Q: What does ωB97M-V/C-PCM//B3LYP-D4 give for the aqueous cleavage of the Si-Br bond of Si(SiH3)3-Br (a cluster model of silicon after a halogen's etch) by OH⁻ (6 further explicit waters, etchant at 1 mol/L, an alternative to the lowest path found, associative path) (remark: this method missed its lab check; rough, as a constrained structure stands in for a saddle)?
A: The ΔG‡(25 °C, largest rise from reactants or any earlier minimum) is 38.2 kJ/mol.

Q: What does r2SCAN on HSE06 geometries give for In on Ga's site next to S on O's site in beta-Ga2O3 (C2/m) (charge +1, spin 1/2, on the O site with 3 Ga at a mean 1.91 Å and the Ga site with 6 O at a mean 2.00 Å, about C1 symmetry, nucleus: O with 3 Ga at 1.89 to 2.09 Å, 2.39 Å from the atom with the most spin) (remark: this charge is never the stable one; the sign means little, as η is near 1)?
A: The oxygen-17 quadrupole coupling constant (QCC) is 4.15 MHz.

Q: What does r2SCAN give for a B-on-Si substitution adjacent to the Cu interstitial (B$_\text{Si}$–Cu$_\text{i}$) in α-quartz SiO$_2$ (P3$_2$21, No. 154) (N↑ − N↓ equivalent to 0 μB at q = 0 and 1 μB at q = -1) (remark: one charge is never the lowest (negative U); such energies were too low in their lab check)?
A: The Franck-Condon photoionization energy for electron release from charge -1 is 3.36 eV and the vertical emission energy for radiative capture of a hole by the defect in charge state -1 is 3.24 eV.

Task: estimate the HSE06 on r2SCAN+rVV10 geometries result for Sr$_5$Ti$_4$O$_{13}$:La,Sc (RP structure, 1 La_Sr and 1 Sc_Ti per 2 f.u.) (lowest-energy config. found, stress σ = 0, s.g. P1) (remark: not checked against measurements).
Answer: theoretical E$_g$ 3.41 eV

Q: What does optB88-vdW//rev-vdW-DF2 give for the reaction [CH3][N]1[SiH]2[N]([CH3])[C]12[CH3]* → cyclo[C(CH3)(NCH3)N(CH3)SiH]* on Ni/Si-terminated NiSi(010) (axes b < a < c) (remark: not checked against measurements; a pose with a barely broken bond is lower)?
A: The ΔE$_{rxn}$ (species adsorbed separately) is 0.44 eV.

Q: What does ωB97M-V/C-PCM//B3LYP-D4 give for aqueous Si-O scission with H$_3$PO$_4$ as the etching species (SiF$_3$-OSiH$_3$ cluster for SiO$_2$) (1 M etchant, 2 more waters treated explicitly, associative channel) (remark: this method missed its lab check)?
A: The ΔG(separated reactants → adduct Int4) at 25 °C is 41.9 kJ/mol, the ΔG of TS5 (Si–O cleavage) vs. separated reactants at 25 °C is 61.3 kJ/mol and the Gibbs free energy of the product complex relative to the separated reactants at 25 °C is 39.5 kJ/mol.

Q: What does rev-vdW-DF2 give for the reaction Ru(cymene)(chd)* → Ru(cymene)* + chd* on Ru(10-15) precovered with 11.8 H per nm² (1.69 nm² cell, chd: 1,3-cyclohexadiene, cymene: p-cymene) (remark: this method missed its lab check on clean surfaces' barriers; an adsorbate's ring lies on the surface, and has nearly left its metal; an adsorbed state may be short-lived; it may split as it lands; the barrier may be far too high, as the path may not begin at the reactant's lowest pose)?
A: The energy barrier for the surface reaction from the adsorbed initial state is 0.31 eV.

Task: estimate the r2SCAN result for a P-on-Si substitution adjacent to a Si vacancy (P$_\text{Si}$–V$_\text{Si}$) in 4H-SiC (h and k Si sites, moment 3 μB for q = 0 and 2 μB for q = -1, metastable structure for q = 0) (remark: from an extrapolated curve; such barriers missed their lab check, and real ones can be far lower).
Answer: classical electron-capture energy barrier from the crossing of the configuration-coordinate curves, initial charge 0 1.04 eV

Task: estimate the r2SCAN on HSE06 geometries result for F on O's site next to Ge on Al's site in alpha-Al2O3 (R-3c) (charge -1, spin 1/2, about C1 symmetry, nucleus: O with 3 Al at 1.79 to 1.88 Å, 2.65 Å from the atom with the most spin) (remark: this charge is never the stable one).
Answer: oxygen-17 quadrupole coupling constant (QCC) 2.89 MHz and site spin magnetisation (Voronoi-cell integration) 0.044 electrons

Q: What does r2SCAN on r2SCAN+rVV10 geometries give for a free-standing (100) slab of polar orthorhombic (Pca21) Hf$_{0.5}$Zr$_{0.5}$O$_2$ with 6 cation layers (polar axis c, Hf and Zr in alternate planes, 1×2 cell, bare, doped with 1 N for O and 1 F for O per 51 Å² cell, dopants in the outermost cation layer at the face with the lower vacuum level before doping) (remark: not checked against measurements; the doped film is only metastable)?
A: The E$_{sol}$(N), HF and NH$_3$ consumed, H$_2$O released is 1.153 eV per N and the vacuum-level step of the doped film minus that of the undoped film (each as the originally higher-level face minus the other) is 0.38 eV.

Task: estimate the harmonic transition-state theory on optB88-vdW//rev-vdW-DF2 result for the reaction CH2CHCCH* → CHCHCCH* + H* on Rh(100) (remark: the same calculation in rev-vdW-DF2 missed its lab check on barriers).
Answer: log10 of the forward rate constant in s⁻¹ at 200 °C 9.5, log10 of the forward rate constant in s⁻¹ at 300 °C 10.2, log10 of the forward rate constant in s⁻¹ at 400 °C 10.6, log10 of the reverse rate constant in s⁻¹ at 300 °C, per site at unit coverages 8.5 and log10 of the reactive sticking probability at 300 °C 0.0

Q: What does ωB97M-V//ωB97X-D3(BJ) give for the gas-phase conversion of HfH$_2$(CH$_3$O)$_2$ to HfH$_3$(CH$_3$O) via protonolysis by H$_2$ with release of CH$_3$OH (remark: this method missed its lab check on transition metals' reaction enthalpies)?
A: The ΔH$_r$(T = 298 K) is 194.7 kJ/mol, the ΔG$_{rxn}$ (100 °C, 1 bar) is 186.4 kJ/mol, the ΔG$_{rxn}$ (200 °C, 1 bar) is 183.7 kJ/mol, the ΔG$_{rxn}$ (300 °C, 1 bar) is 181.2 kJ/mol and the ΔG$_{rxn}$ (400 °C, 1 bar) is 178.7 kJ/mol.

Task: estimate the r2SCAN result for a suspended (11$\bar{2}$0)-oriented film, 0.63 nm in thickness, of Pd$_2$Al$_3$ (P$\bar{3}$m1, No. 164) (3-layer slab at 300 K, current in the [0001] direction) (remark: not checked against measurements).
Answer: ballistic-limit G/W (chemical potential shift Δμ = -0.2 eV) 6.10 G₀/nm, ballistic-limit G/W (chemical potential shift Δμ = -0.1 eV) 6.16 G₀/nm, ballistic-limit G/W (chemical potential shift Δμ = +0.1 eV) 5.65 G₀/nm and ballistic-limit G/W (chemical potential shift Δμ = +0.2 eV) 4.75 G₀/nm

Q: What does rev-vdW-DF2//r2SCAN+rVV10 give for the reaction O(surface) + F2(g) → 2 F(surface) + 1/2 O2(g) on initially bare monoclinic WO3(001), after replacing 1.8 O per nm² by 2 F each (1.08 nm² cell) (remark: not checked against measurements)?
A: The mean reaction energy between zero coverage and this coverage is -3.70 eV.

Task: estimate the ωB97M-V/SMD//B3LYP-D4 result for the aqueous cleavage of the Si-O bond of Si(OH)2-O in the ring Si(OH)2O(SiH2O)4 (a cluster model of SiO2) by F⁻ with NH4⁺ (1 M pre-complexed etchant, +3 explicit H2O, associative route) (remark: this method missed its lab check).
Answer: contribution of the gas-phase electronic energy to Δ‡G at T = 25 °C -58.9 kJ/mol, continuum solvation correction ΔΔG_solv to the free-energy barrier at 25 °C 37.9 kJ/mol, ZPE correction to the activation free energy at 25 °C 13.5 kJ/mol, thermal enthalpy contribution to ΔG‡ at 25 °C -3.1 kJ/mol and −TΔ‡S (25 °C) 65.2 kJ/mol

Q: What does r2SCAN+rVV10 give for Ge(110) bearing one H per top Ge atom, following adsorption of 1.5 HCl per nm² (periodic surface cell, 1.36 nm² in area) (remark: a rebuilt layer, which a real surface needn't reach; this method missed its lab check on level shifts)?
A: The highest occupied state of the slab's upper half relative to the vacuum level is -4.89 eV and the local LUMO energy in the slab's upper half (vacuum level as zero) is -3.77 eV.

Task: estimate the rev-vdW-DF2 on r2SCAN+rVV10 geometries result for the reaction Zn-O + NH3 → Zn-NH2 + H-O of one molecule with one Zn-O bond in vitreous ZnSnO$_3$ (bond with the minimum transition-state energy among those sampled) (remark: barely checked against measurements; a learned potential made the glass; probably about 0.2 eV too low, to judge by coupled cluster on molecules; the search is unsure in glasses with a metal; a higher saddle may lie on the way).
Answer: ΔE‡ relative to the molecule's lowest minimum beside the bond 0.55 eV

Task: estimate the PW6B95-D3(BJ)//ωB97X-D3(BJ) result for an intermediate of the gas-phase ligand exchange Ir(hfac)(CO)2 + Si2H6 → IrH(CO)2 + CF3C(O)CHC(CF3)OSiH2SiH3 (singlet, whose only reacting bonds are the old Ir-O and the new Ir-H; hfac: hexafluoroacetylacetonate) (remark: not checked against measurements).
Answer: 298 K enthalpy referenced to the isolated reactants -36.3 kJ/mol

Q: What does r2SCAN on r2SCAN+rVV10 geometries give for γ-InSe (R3m) with As on 3.12% of the Se sites (5.3×10²⁰ cm⁻³) (bulk layered crystal, periodic array of neutral dopants, site beside 3 In (in its layer's lower half, along z), at the undoped r2SCAN+rVV10 lattice, site symmetry 3m, no spin-orbit coupling) (remark: the same calculation in HSE06 missed its lab check; another form is close in energy, and other methods may prefer it)?
A: The theoretical change in E$_g$ on adding as many holes to the undoped host in jellium is 0.017 eV, the shift of the absorption edge to higher energy in the dopant-free host with the same number of holes in jellium is 0.627 eV, the hole optical effective mass (undoped host, same hole concentration, jellium background) is 0.551 m_0 and the bare plasma energy of the undoped host with the same number of holes in jellium is 1.15 eV.

Q: What does optB86b-vdW on r2SCAN geometries give for Zn diffusion via vacancies in RuTi (Pm$\bar{3}$m, No. 221) (substitutional on the Ru site, paired with V_Ru) (remark: not checked against measurements; an upper bound; activation energies built on it missed their lab check)?
A: The migration energy for three-dimensional diffusion is 3.97 eV and the maximum saddle-point energy of the dopant-moving jumps, with the lowest dopant–vacancy pair as zero is 3.23 eV.

Q: What does PBEsol on HSE06 geometries give for the Ir interstitial (Ir$_\text{i}$) in monoclinic HfO$_2$ (charge 0, spin 1/2, about C1 symmetry, nucleus: O with 1 Ir at 2.07 Å and 3 Hf at 2.15 to 2.20 Å, 2.07 Å from the atom with the most spin) (remark: this charge is never the stable one)?
A: The isotropic hyperfine parameter a for ¹⁷O is -8.61 MHz, the axial component of the ¹⁷O hyperfine tensor, (A∥ − A$_{iso}$)/2 is -1.60 MHz, the oxygen-17 quadrupole coupling constant (QCC) is -4.89 MHz and the site spin magnetisation (Voronoi-cell integration) is 0.011 electrons.

Task: estimate the rev-vdW-DF2 result for MoH2Cp2 adsorbed on Si-terminated tetragonal MoSi2(112) precovered with 4.8 CH3 per nm² (slab area 1.65 × 10⁻¹⁴ cm² per cell) (remark: this method missed its lab check on clean surfaces).
Answer: E$_{ads}$ (negative if bound) -0.44 eV

Task: estimate the r2SCAN ΔSCF result for an In atom (with a share of the trapped electrons; neighbours O at 2.14, 2.19, 2.20 and 2.29 Å; nearest metal Ga at 2.58 Å; 1.57 Å from the defect) at an O vacancy (charge 0; the missing O was bonded to 1 In, 2 Ga and 1 Zn; nearest metals In at 1.6 Å, Ga at 1.6 Å, Ga at 2.7 Å, Zn at 3.1 Å and Ga at 3.2 Å) in a-In–Ga–Zn–O with cation ratio In:Ga:Zn = 3:2:1 (remark: not checked against measurements; a learned potential made the glass; the structure isn't a minimum in HSE06).
Answer: In 3d core-level shift (CLS) from the mean In binding energy in the pristine film -0.37 eV

Q: What does r2SCAN+rVV10 give for the reaction Si-Si + NH3 → Si-NH2 + H-Si of one molecule with one Si-Si bond in amorphous silicon nitride with excess silicon and 13 at.% incorporated H (SiN:H, simulated as Si$_{52}$N$_{56}$H$_{16}$) (lowest among the bonds of this kind examined) (remark: barely checked against measurements; the glass is a bond-switching model; probably about 0.2 eV too low, to judge by coupled cluster on molecules; a higher saddle may lie on the way)?
A: The energy of the transition state with respect to the separated reactants (free molecule and glass) is 0.47 eV.

Task: estimate the LAK on r2SCAN geometries result for a Zn atom (bonded to 4 O at 1.90 to 2.02 Å) in amorphous In-Zn-O with In:Zn = 1:2 (sample 6, generated by quenching, no defect introduced) (remark: such values missed their lab check; a learned potential made the glass).
Answer: C_Q (e²qQ/h) of ⁶⁷Zn 21.9 MHz

Task: estimate the RPBE on r2SCAN geometries result for V-for-Hf substitution in amorphous Hf$_{41}$Si$_{11}$N$_{48}$ (average over sites) (remark: not checked against measurements; a learned potential made the glass; some hops differ from the host atom's; sites were chosen for an easy hop of the host's atom).
Answer: binding energy to a neighboring Hf vacancy (positive = attractive) -0.38 eV and excess activation energy of vacancy-mediated hopping over Hf's own (hop barrier difference less vacancy binding) -0.34 eV

Task: estimate the HSE06 result for Ti on Mg's site next to a vacancy of O in MgO (Fm-3m) (in its lowest form at each charge) (remark: not checked against measurements).
Answer: relaxation volume (charge state -1, electron reservoir at the VBM) 8.3 Å^3 and relaxation volume in charge state -1 with the Fermi level at the conduction band minimum -2.1 Å^3

Q: What does HSE06 on r2SCAN geometries give for cubic SiC (3C, F-43m) with 3.12% of the carbon atoms replaced by cadmium (1.5×10²¹ cm⁻³) (neutral dopants in a periodic supercell, undoped r2SCAN lattice parameters, without SOC) (remark: not checked against measurements)?
A: The theoretical mean energy of the second-lowest majority-spin Cd p level in the gap (above the valence band edge) is 2.17 eV, the theoretical bottom of the second-lowest majority-spin Cd p level in the gap (above the valence band edge) is 2.17 eV, the theoretical top of the second-lowest majority-spin Cd p level in the gap (above the valence band edge) is 2.17 eV, the filling of the second-lowest majority-spin Cd p level in the gap is 100 % and the share on Cd of the second-lowest majority-spin Cd p level in the gap is 28 %.

Q: What does LDA give for La/Ta co-substituted Pca2₁ HfO$_2$ (La on 6.25% of cation sites, Ta on 6.25% of cation sites) ((001)-oriented film at 0% epitaxial strain, biaxial, one Hf$_{28}$La$_2$Ta$_2$O$_{64}$ special quasirandom structure, uniform switching through the Pbcm phase, oxygen ions passing through the cation planes) (remark: the same calculation in r2SCAN+rVV10 missed its lab check; real films switch at far lower fields)?
A: The intrinsic coercive field from the maximum slope of the switching path, forward is 18.5 MV/cm and the intrinsic coercive field for backward switching, from the steepest slope of the energy path is 18.1 MV/cm.

Task: estimate the ωB97M-V/SMD//B3LYP-D4 with 12 explicit outer waters result for the [Hf(C$_6$H$_5$O)(OH)$_3$(H$_2$O)$_2$] species in an aqueous medium (octahedral, singlet, ligand bound by 1 phenolic O; ligand, in any protonation state: phenolate).
Answer: total IAO charge of the explicit outer hydration shell -0.04 e

Task: estimate the r2SCAN result for an O atom (bonded to 4 In; 3.84 Å from the defect) at an O vacancy with one H 4.4 Å away (charge -1; as H on metal; the missing O was bonded to 2 In and 2 Zn; the metals nearest to the vacant site are In at 1.8 Å, In at 2.0 Å, Zn at 2.2 Å, Zn at 3.2 Å and In at 3.5 Å) in amorphous In-Zn-O with In:Zn = 2:1 (remark: not checked against measurements; a learned potential made the glass; the structure isn't a minimum in HSE06; it may ionize in a larger cell; metals trap two of the electrons, and in HSE06 such forms are almost never as stable as charge +1; without the cell's charged background, about 0.2 eV higher per unit of positive charge; with the core hole its sign may differ).
Answer: initial-state O 1s binding energy relative to the average for oxygen in the defect-free film -0.04 eV and initial-state O 1s core-level binding energy shift relative to the same atom in the defect-free structure -0.09 eV

Q: What does r2SCAN+rVV10//rev-vdW-DF2 give for CF$_3$C(O)O* → CF$_3$CO* + O* on Ir(100) (remark: not checked against measurements)?
A: The ΔE$_{rxn}$ (species adsorbed separately) is -0.27 eV.